Compound & Space group & System & Method & Remark & Result \\
\hline
Ac$_2$CuTcO$_6$ & P$\bar{1}$ & - & r²SCAN & - & largest atomic moment 1.57 μB; magnetisation 0.00 T; lead of parallel spins over the best other order -44.3 meV per magnetic atom \\
Hf3Al4C6 & R-3m & - & r²SCAN & - & density 7.68 g/cm³; energy above competing phases 19 meV/atom; cohesive energy 6.70 eV/atom; states at Fermi level 0.14 per eV per atom \\
PdCl$_3$ & Immm & - & r2SCAN+rVV10 & the magnetic order is undecided & net moment 0.03 μB/atom \\
Co$_2$AsO$_6$ & Pnn2 & - & r2SCAN+U & - & density 5.85 g/cm³ \\
ThIrAl & Pnma & - & r²SCAN & - & volume 20.6 Å³/atom \\
TiVO$_4$ & I4$_1$md & - & PBE & - & energy of formation -2.66 eV/atom \\
BaCoF$_4$ & Cmc2$_1$ & - & a test of r2SCAN+U's magnetic order (no splitting calculated) & - & mean altermagnetic splitting in HSE06 0.000 eV \\
Zr4CSb2 & I4/mmm & - & r²SCAN & - & bulk modulus 113 GPa \\
CoMnF6 & C2 & - & r2SCAN+U & - & density 3.87 g/cm³; energy above competing phases 36 meV/atom \\
CaTa$_2$O$_4$ & Pnnm & - & r²SCAN & - & density 8.87 g/cm³; energy above competing phases 83 meV/atom; cohesive energy 7.04 eV/atom \\
NiOsO3(OH) & P21 & - & r2SCAN+U & - & energy of formation -1.22 eV/atom \\
CsZnPO4 & P-3 & - & r²SCAN & - & energy of formation -2.31 eV/atom \\
CsAsO$_3$ & Cmc2$_1$ & - & r²SCAN & - & electronic permittivity by r2SCAN 2.48 \\
MgAl$_2$SiAs$_4$ & Pmn2$_1$ & - & r²SCAN & - & energy of formation -0.52 eV/atom \\
Bi$_2$InTe$_3$Cl$_3$ & R$\bar{3}$ & - & an optimally tuned hybrid (PBE-based) & - & tuned share of exact exchange at short range 27.1 %; spread of the Wannier function that it's tuned on 5.28 Å² \\
ScCoPb & P63/mmc & - & r²SCAN & - & volume 18.7 Å³/atom \\
Mn$_7$O$_{12}$ & C2/m & - & r²SCAN & - & volume 10.9 Å³/atom \\
K$_2$NiSe$_2$ & Ibam & - & r²SCAN & - & net moment 0.00 μB/atom \\
Li$_3$Mn$_2$NiAs$_3$ & P4/nmm & transition: Néel & PBE linear response & - & Curie-Weiss temperature by linear response -2909 K \\
Gd$_4$SbSe$_3$ & I4/mmm & - & r2SCAN+rVV10 & - & volume 25.9 Å³/atom \\
La$_2$BeNiO$_5$ & Imma & - & r2SCAN+U & - & largest atomic moment 1.61 μB; magnetisation 0.00 T; lead of parallel spins over the best other order -120.1 meV per magnetic atom \\
Co$_3$RhS$_8$ & R$\bar{3}$ & - & r²SCAN & - & energy of formation -0.50 eV/atom \\
Zn(OH)F & Pmn2$_1$ & - & r2SCAN+rVV10 & - & net moment 0.00 μB/atom \\
ZrBeSi$_2$ & P4/nmm & - & PBE & - & shear modulus 94 GPa; Young's modulus 226 GPa \\